DFT results

Within PBEsol+U+V (U and V by linear response), NiCr2Se2S2 (space group C2/m) (element: Ni) is found to have a PBEsol+U+V band gap of 0.51 eV.